Calculated properties

Calculations on HBr-mediated In–Sb bond scission in the InSb model cluster In(OH)2(H2O)-SbH2 in water (via initial addition of the incoming ligand to the metal, 1 M etchant as a preformed complex, 3 added explicit waters) with r²SCAN-D4/SMD//B3LYP-D4 (remark: this method missed its lab check; the vibrations don't confirm a saddle; includes the metal's uptake of water; the metal may hold too few waters) yield a ΔG‡(TS1) vs. separated reactants (In–Br formation, 25 °C) of -40.2 kJ mol⁻¹.